Simulation summary

When Co2Ni (P-3m1, No. 164) is calculated with LDA, the formation energy is 0.00 eV/atom.

When IrNi2GeSi2 (Pm) is calculated with GGA-PBEsol, the formation energy is -0.47 eV/atom.